DFT results

Within transition-state theory on rev-vdW-DF2//r2SCAN+rVV10 (no better than guessing on published processes), the initial uptake of (ethylcyclopentadienyl)(pyrrolyl)ruthenium after the inhibitor acetic acid (100 Pa; a layer with a one-molecule gap in each cell wherever it stays, which leaves SiOCH with none) on clean Ru(0001) vs. SiOCH modelled as methylated a-SiO2 with 2.8 Si-CH3/nm² and 1.4 OH/nm² (precursor at 10 Pa) (remark: this method missed its lab check on sticking probabilities; first steps on ideal surfaces, not a film's selectivity; one patch of a glass that a learned potential made; the slab may have a lower form; this approach missed its lab check on selectivity; uptake on Ru(0001) is rough) is found to have a decadic logarithm of the uptake rate ratio r(Ru(0001))/r(SiOCH) at 150 °C of -7.8, a decadic logarithm of the uptake rate ratio r(Ru(0001))/r(SiOCH) at 250 °C of -7.2 and a decadic logarithm of the uptake rate ratio r(Ru(0001))/r(SiOCH) at 350 °C of -6.7.